Simulation summary

When an O atom (bonded to 1 In and 3 Zn; 3.60 Å from the defect) at interstitial H (charge -1; as H on metal; nearest metals Zn at 1.6 Å, Ga at 2.4 Å, Ga at 2.6 Å, Zn at 3.3 Å and Zn at 3.4 Å) in a-InGaZnO4 obtained at a quenching rate of 270 K ps⁻¹ is calculated with HSE06 on r2SCAN geometries (remark: such values missed their lab check; a learned potential made the glass; usually not the lowest form at this charge; includes a lasting rearrangement of the glass), the nuclear quadrupole coupling constant C_Q of ¹⁷O is 1.94 MHz.

We ran LAK on r2SCAN geometries on an O atom (bonded to 1 In and 3 Zn; to 3 Zn without the defect; 3.70 Å from the defect) at interstitial H (charge +1; as a hydroxyl; nearest metals Zn at 2.5 Å, In at 2.6 Å, In at 2.7 Å, In at 3.1 Å and Ga at 3.2 Å) in In-Ga-Zn oxide (amorphous, 5:1:6 metal atomic ratio) (remark: such values missed their lab check; a learned potential made the glass) and found that its nuclear quadrupole coupling constant C_Q of ¹⁷O is 1.77 MHz.

When an O atom (bonded to 1 In, 1 Ga and 2 Zn; 3.66 Å from the defect) at interstitial H (charge -1; as a hydroxyl; nearest metals Zn at 2.4 Å, Zn at 2.5 Å, Ga at 2.5 Å, Ga at 2.8 Å and In at 3.2 Å) in In-Ga-Zn oxide (amorphous, 1:1:4 metal atomic ratio) is calculated with DFT (r2SCAN) (remark: such values missed their lab check; a learned potential made the glass; it may ionize in a larger cell; metals trap two of the electrons, and in HSE06 such forms are almost never as stable as charge +1; includes a lasting rearrangement of the glass; the sign means little, as η is near 1), the nuclear quadrupole coupling constant C_Q of ¹⁷O is 2.56 MHz and the asymmetry parameter of the nuclear quadrupole interaction is 0.99.

When an O atom (bonded to 1 In and 3 Zn; 3.13 Å from the defect) at an O vacancy holding one H (charge +1; as H on metal; the missing O was bonded to 1 In, 1 Ga and 2 Zn; nearest metals Zn at 1.9 Å, Zn at 1.9 Å, In at 2.3 Å, Ga at 2.9 Å and Ga at 3.6 Å) in In-Ga-Zn oxide (amorphous, 1:1:2 metal atomic ratio) is calculated with LAK on r2SCAN geometries (remark: such values missed their lab check; a learned potential made the glass), the nuclear quadrupole coupling constant C_Q of ¹⁷O is 2.07 MHz.

When an O atom (bonded to 4 In; 2.59 Å from the defect) at interstitial H (charge -1; as H on metal; nearest metals In at 1.9 Å, In at 2.0 Å, In at 2.9 Å, In at 3.0 Å and In at 3.2 Å) in am-In2O3 is calculated with LAK on r2SCAN geometries (remark: such values missed their lab check; a learned potential made the glass; usually not the lowest form at this charge), the nuclear quadrupole coupling constant C_Q of ¹⁷O is 3.14 MHz.

When an O atom (bonded to 1 In, 2 Ga and 1 Zn; 2.75 Å from the defect) at an O vacancy (charge 0; the missing O was bonded to 2 In and 1 Ga; nearest metals Ga at 1.6 Å, In at 1.9 Å, In at 2.6 Å, Zn at 2.7 Å and Zn at 2.9 Å) in In-Ga-Zn oxide (amorphous, 2:1:1 metal atomic ratio) is calculated with LAK on r2SCAN geometries (remark: such values missed their lab check; a learned potential made the glass), the nuclear quadrupole coupling constant C_Q of ¹⁷O is -3.00 MHz.

When an O atom (bonded to 3 In; 2.54 Å from the defect) at an O vacancy holding two H (charge +2; as one H on metal and a hydroxyl; the missing O was bonded to 4 In; nearest metals In at 2.1 Å, In at 2.3 Å, In at 2.6 Å, In at 2.6 Å and In at 3.3 Å) in In-Ga-Zn oxide (amorphous, 4:2:3 metal atomic ratio) is calculated with LAK on r2SCAN geometries (remark: such values missed their lab check; a learned potential made the glass), the nuclear quadrupole coupling constant C_Q of ¹⁷O is 6.01 MHz.

When an O atom (bonded to 3 In and 1 Zn at 2.00 to 2.24 Å) in In-Ga-Zn oxide (amorphous, 3:1:2 metal atomic ratio) (defect-free, quenched sample 5) is calculated with DFT (r2SCAN) (remark: such values missed their lab check; a learned potential made the glass), the nuclear quadrupole coupling constant C_Q of ¹⁷O is 1.60 MHz and the asymmetry parameter of the nuclear quadrupole interaction is 0.64.

When an O atom (bonded to 2 Ga and 1 Zn; 3.29 Å from the defect) at interstitial H (charge +1; as a hydroxyl; nearest metals Ga at 2.4 Å, Ga at 2.4 Å, Zn at 2.4 Å, Ga at 2.7 Å and Zn at 2.9 Å) in In-Ga-Zn oxide (amorphous, 1:2:1 metal atomic ratio) is calculated with LAK on r2SCAN geometries (remark: such values missed their lab check; a learned potential made the glass), the nuclear quadrupole coupling constant C_Q of ¹⁷O is -5.13 MHz.

We ran LAK on r2SCAN geometries on an O atom (bonded to 4 In; 3.20 Å from the defect) at an O vacancy (charge 0; the missing O was bonded to 3 In and 1 Ga; nearest metals In at 1.9 Å, In at 2.2 Å, In at 2.5 Å, Ga at 3.1 Å and Ga at 3.5 Å) in indium gallium oxide (amorphous, 3 In per 1 Ga) (remark: such values missed their lab check; a learned potential made the glass; it may ionize in a larger cell; includes a lasting rearrangement of the glass) and found that its nuclear quadrupole coupling constant C_Q of ¹⁷O is -2.68 MHz.

When an O atom (bonded to 2 Ga and 1 Zn; 2.95 Å from the defect) at an O vacancy (charge +2; the missing O was bonded to 2 In and 1 Zn; nearest metals In at 2.3 Å, In at 2.4 Å, Zn at 2.8 Å, In at 2.8 Å and In at 3.1 Å) in amorphous In-Ga-Zn oxide (In:Ga:Zn = 2:1:2) is calculated with LAK on r2SCAN geometries (remark: such values missed their lab check; a learned potential made the glass), the nuclear quadrupole coupling constant C_Q of ¹⁷O is 3.07 MHz.

We ran HSE06 on r2SCAN geometries on an O atom (bonded to 3 In and 1 Zn; 3.58 Å from the defect) at interstitial H (charge -1; as a hydroxyl; nearest metals In at 2.6 Å, In at 2.6 Å, Zn at 2.7 Å, In at 2.7 Å and In at 2.9 Å) in indium zinc oxide (amorphous, 1 In per 1 Zn) (remark: such values missed their lab check; a learned potential made the glass; it may ionize in a larger cell; metals trap two of the electrons, and in HSE06 such forms are almost never as stable as charge +1) and found that its nuclear quadrupole coupling constant C_Q of ¹⁷O is -1.22 MHz.